Simulation summary

Na<sub>2</sub>GeO<sub>3</sub> (sodium germanate) in Cmc2<sub>1</sub>, No. 36
functional: DFT-PBEsol
crystal density: 3.32 g/cm^3
E<sub>hull</sub> (compound itself excluded from the hull): -53 meV per atom
observed: density 3.31 g/cm³ (orthorhombic)

Ba<sub>3</sub>Sr(O<sub>2</sub>)<sub>4</sub> in C2/m, No. 12
functional: r²SCAN+rVV10
heat of formation: -2.15 eV atom⁻¹

Ba2SnSe3F2 in Pnma
functional: G0W0 with spin-orbit coupling
calculated VBM–CBM gap: 3.27 eV
observed: Ba2SnSe3F2 (orthorhombic): band gap 2.49 eV

Rh<sub>3</sub>Pd<sub>2</sub>Be<sub>3</sub> in P4/mmm, No. 123
functional: DFT (LDA)
crystal density: 10.18 g/cm^3
N(E<sub>F</sub>): 0.71 per eV per atom

PdCr2O6 in P42/mnm, (110) surface
functional: DFT-r2SCAN
E<sub>surf</sub>: 0.98 J/m2

SrPdO3 in Pbca
functional: DFT-HSE06
calculated direct band gap: 3.51 eV

ZnPdSe<sub>2</sub> (001) surface in P4<sub>2</sub>/mmc, No. 131
functional: DFT-r2SCAN
E<sub>surf</sub>: 0.50 J/m2

SnGeO4 in P2/c
functional: the study of doping limits (r²SCAN, against HSE06's band edges)
p-type pinning level E<sub>pin</sub> − E<sub>VBM</sub>: 1.22 eV
E<sub>C</sub> − E<sub>F</sub> at the n-type doping limit: -1.70 eV

ThNpO<sub>4</sub> in Fd-3m, No. 227
functional: DFT-r2SCAN
crystal density: 10.53 g/cm^3
E<sub>hull</sub> (compound itself excluded from the hull): 14 meV per atom
cohesive energy per atom: 7.54 eV atom⁻¹

TiVC<sub>2</sub> in I4<sub>1</sub>/amd, No. 141, hydrogen interstitial
functional: DFT-r2SCAN
remark: in a cell of 16 atoms
single-atom hydrogen binding energy in the host: -1.40 eV
excess volume of the cell with one added H atom over the pristine cell: 3.6 Å3

Ba<sub>2</sub>Pt<sub>3</sub>Ge<sub>3</sub> in P6<sub>3</sub>/mcm, No. 193
functional: r²SCAN+rVV10
modulus of rigidity (G): 27 GPa
Young's modulus: 71 GPa

Ca<sub>7</sub>Pb<sub>2</sub>Ge<sub>7</sub>F<sub>48</sub> in R3, No. 146
functional: DFT-r2SCAN
volume per atom: 14.6 Å³ per atom